First-principles data

rev-vdW-DF2 predicts that solid Cu(C14H28N3OS)2 (C14H28N3OS has SMILES CC(C)N(C(=O)N=C([S-])N(C(C)C)C(C)C)C(C)C) (molecular solid, P-1, 1 f.u. per primitive cell) has a mean distance between bonded copper and oxygen atoms of 1.932 Å, a mean distance between bonded copper and sulfur atoms of 2.290 Å, a shortest H···H contact between neighboring molecules of 2.27 Å, a closest approach of sulfur and hydrogen atoms in different molecules of 2.98 Å, a closest approach of carbon and hydrogen atoms in different molecules of 2.88 Å and a closest approach of copper and carbon atoms in different molecules of 3.27 Å.